harmonic transition-state theory on optB88-vdW//rev-vdW-DF2 run on reaction Mo(CO)4* → Mo(CO)3* + CO* on Mo/Si-terminated tetragonal MoSi2(110) (remark: the same calculation in rev-vdW-DF2 missed its lab check on barriers) finished: log10 of the site-normalized backward rate constant in s⁻¹ at unit coverages, 300 °C = 9.8
harmonic transition-state theory on rev-vdW-DF2 run on the reaction N2O* → N2* + O* on Mo(110) precovered with 2.3 acac per nm², 1.75 nm² cell, acac: acetylacetonate (remark: this method missed its lab check on clean surfaces' barriers; the layer rearranges into a higher form than its reference, and a lower one may exist; the layer has a lower arrangement that the search missed) finished: log10 of the site-normalized backward rate constant in s⁻¹ at unit coverages, 300 °C = -13.2
harmonic transition-state theory on optB88-vdW//rev-vdW-DF2 run on CHC* → CH* + C* on the Si/Ti-terminated C54-TiSi2(131) surface (a < b < c) (remark: the same calculation in rev-vdW-DF2 missed its lab check on barriers; the surface itself rearranges) finished: log10 of the site-normalized backward rate constant in s⁻¹ at unit coverages, 300 °C = 0.7
harmonic transition-state theory on r2SCAN+rVV10//rev-vdW-DF2 run on the reaction Si2H6* → SiH3SiH2* + H* on Si-terminated CoSi2(111) precovered with 5.4 SiCl per nm², 1.12 nm² cell (remark: the same calculation in rev-vdW-DF2 missed its lab check on clean surfaces' barriers; an adsorbed state may be short-lived) finished: log10 of the site-normalized backward rate constant in s⁻¹ at unit coverages, 300 °C = -0.6
harmonic transition-state theory on rev-vdW-DF2 run on reaction Cu(hfac)2* → Cu(hfac)* + hfac* on Al/Cu-terminated θ-CuAl2(101), hfac: hexafluoroacetylacetonate (remark: this method missed its lab check on barriers; the surface itself rearranges; the program warned about an electronic state; it probably has a faster way to split; no saddle was found on the path; further bonds break past the saddle) finished: log10 of the site-normalized backward rate constant in s⁻¹ at unit coverages, 300 °C = 1.5
harmonic transition-state theory on optB88-vdW//rev-vdW-DF2 run on the reaction SiH2I2* → SiHI2* + H* on Si-terminated tetragonal WSi2(112) precovered with 5.6 I per nm², 1.24 nm² cell (remark: the same calculation in rev-vdW-DF2 missed its lab check on clean surfaces' barriers; the surface itself rearranges; the layer rearranges into a higher form than its reference, and a lower one may exist; the layer has a lower arrangement that the search missed; the barrier may be too high, as the path starts above the reactants' lowest state; may include a further rebuilding of the surface; a lower path, on which other bonds change too, may exist) finished: log10 of the site-normalized backward rate constant in s⁻¹ at unit coverages, 300 °C = -4.5
harmonic transition-state theory on rev-vdW-DF2 run on reaction Pt(Cp)* → Pt(cyclo[CCHCHCHCH])* + H* on Pt(111) (remark: this method missed its lab check on barriers; an adsorbate's ring lies on the surface, and has nearly left its metal; the barrier may be too low, as DFT didn't follow the whole path) finished: log10 of the site-normalized backward rate constant in s⁻¹ at unit coverages, 300 °C = 9.0
harmonic transition-state theory on optB88-vdW//rev-vdW-DF2 run on transfer of one hydrogen atom from SiH3CH3* to the surface, leaving SiH2CH3*, on NiSi(111) (Ni/Si-terminated, 8.6 preadsorbed CO/nm²), 1.16 nm² cell (remark: the same calculation in rev-vdW-DF2 missed its lab check on clean surfaces' barriers; the surface itself rearranges; the layer rearranges into a higher form than its reference, and a lower one may exist) finished: log10 of the site-normalized backward rate constant in s⁻¹ at unit coverages, 300 °C = 2.1